[a collision-limit estimate on PBE0-D3(BJ)] gas-phase reaction GaBr3(PMe3) → GaBr3 + PMe3 (remark: not checked against measurements): log10(k∞,max/s⁻¹) at 200 °C = 1.4, log10(k∞,max/s⁻¹) at 300 °C = 4.4, log10(k∞,max/s⁻¹) at 400 °C = 6.5
[a collision-limit estimate on CCSD(T)//PBE0-D3(BJ)] gas-phase reaction Rh(CO)4 → Rh(CO)3 + CO (remark: not checked against measurements): log10(k∞,max/s⁻¹) at 200 °C = 9.1, log10(k∞,max/s⁻¹) at 300 °C = 10.7, log10(k∞,max/s⁻¹) at 400 °C = 11.9
[a collision-limit estimate on PBE0-D3(BJ)] the gas-phase reaction B(SH)3 → B(SH)2 + SH (remark: not checked against measurements): log10(k∞,max/s⁻¹) at 200 °C = -27.4, log10(k∞,max/s⁻¹) at 300 °C = -19.5, log10(k∞,max/s⁻¹) at 400 °C = -13.9
[a collision-limit estimate on r2SCAN-D4//PBE0-D3(BJ)] the gas-phase reaction SiMe3(NHSiMe3) → SiMe2(NHSiMe3) + Me (remark: not checked against measurements): log10(k∞,max/s⁻¹) at 200 °C = -20.2, log10(k∞,max/s⁻¹) at 300 °C = -13.4, log10(k∞,max/s⁻¹) at 400 °C = -8.6
[a collision-limit estimate on CCSD(T)//PBE0-D3(BJ)] gas-phase reaction NbF4(NiPr2) → NbF4 + NiPr2 (remark: not checked against measurements): log10(k∞,max/s⁻¹) at 200 °C = -14.7, log10(k∞,max/s⁻¹) at 300 °C = -8.6, log10(k∞,max/s⁻¹) at 400 °C = -4.3
[a collision-limit estimate on CCSD(T)//PBE0-D3(BJ)] the gas-phase reaction GaH3(thf) → GaH3 + THF, thf: tetrahydrofuran (remark: not checked against measurements): log10(k∞,max/s⁻¹) at 200 °C = 8.6, log10(k∞,max/s⁻¹) at 300 °C = 10.0, log10(k∞,max/s⁻¹) at 400 °C = 11.0
[a collision-limit estimate on ωB97M(2)//PBE0-D3(BJ)] gas-phase reaction B(vinyl)3 → B(vinyl)2 + vinyl (remark: not checked against measurements): log10(k∞,max/s⁻¹) at 200 °C = -31.2, log10(k∞,max/s⁻¹) at 300 °C = -22.2, log10(k∞,max/s⁻¹) at 400 °C = -15.9
[a collision-limit estimate on PBE0-D3(BJ)] gas-phase reaction AlCl2(iPr-amd) → AlCl2 + iPr-amd, iPr-amd: N,N'-diisopropylacetamidinato (remark: not checked against measurements): log10(k∞,max/s⁻¹) at 200 °C = -36.1, log10(k∞,max/s⁻¹) at 300 °C = -26.2, log10(k∞,max/s⁻¹) at 400 °C = -19.2
[a collision-limit estimate on ωB97M(2)//PBE0-D3(BJ)] gas-phase reaction SiMe3Br → SiMe2Br + Me (remark: not checked against measurements): log10(k∞,max/s⁻¹) at 200 °C = -24.3, log10(k∞,max/s⁻¹) at 300 °C = -16.7, log10(k∞,max/s⁻¹) at 400 °C = -11.4
[a collision-limit estimate on r2SCAN-D4//PBE0-D3(BJ)] gas-phase reaction TeCl(NEtMe) → TeCl + NEtMe (remark: not checked against measurements; spin-orbit coupling is treated only roughly): log10(k∞,max/s⁻¹) at 200 °C = -0.6, log10(k∞,max/s⁻¹) at 300 °C = 2.7, log10(k∞,max/s⁻¹) at 400 °C = 5.0
[a collision-limit estimate on ωB97M(2)//PBE0-D3(BJ)] gas-phase reaction [GaH2F]2 → 2 GaH2F (remark: not checked against measurements): log10(k∞,max/s⁻¹) at 200 °C = 0.7, log10(k∞,max/s⁻¹) at 300 °C = 3.7, log10(k∞,max/s⁻¹) at 400 °C = 5.8
[a collision-limit estimate on r2SCAN-D4//PBE0-D3(BJ)] gas-phase reaction MoCl3(OiPr)2 → MoCl3(OiPr) + OiPr (remark: not checked against measurements): log10(k∞,max/s⁻¹) at 200 °C = -9.5, log10(k∞,max/s⁻¹) at 300 °C = -4.3, log10(k∞,max/s⁻¹) at 400 °C = -0.6
[a collision-limit estimate on PBE0-D3(BJ)] gas-phase reaction Ag(mmp) → Ag + mmp, mmp: 1-methoxy-2-methyl-2-propoxo (remark: not checked against measurements): log10(k∞,max/s⁻¹) at 200 °C = -3.5, log10(k∞,max/s⁻¹) at 300 °C = 0.1, log10(k∞,max/s⁻¹) at 400 °C = 2.5
[a collision-limit estimate on ωB97M-V//PBE0-D3(BJ)] gas-phase reaction Si(SiH3)(NMe2)3 → Si(SiH3)(NMe2)2 + NMe2 (remark: not checked against measurements): log10(k∞,max/s⁻¹) at 200 °C = -22.9, log10(k∞,max/s⁻¹) at 300 °C = -15.4, log10(k∞,max/s⁻¹) at 400 °C = -10.1
[a collision-limit estimate on CCSD(T)//PBE0-D3(BJ)] gas-phase reaction Si(NMe2)3(OH) → Si(NMe2)3 + OH (remark: not checked against measurements): log10(k∞,max/s⁻¹) at 200 °C = -43.0, log10(k∞,max/s⁻¹) at 300 °C = -32.2, log10(k∞,max/s⁻¹) at 400 °C = -24.7
[a collision-limit estimate on r2SCAN-D4//PBE0-D3(BJ)] the gas-phase reaction Cu(dmae) → Cu + dmae, dmae: 2-dimethylaminoethoxo (remark: not checked against measurements): log10(k∞,max/s⁻¹) at 200 °C = -13.3, log10(k∞,max/s⁻¹) at 300 °C = -8.0, log10(k∞,max/s⁻¹) at 400 °C = -4.3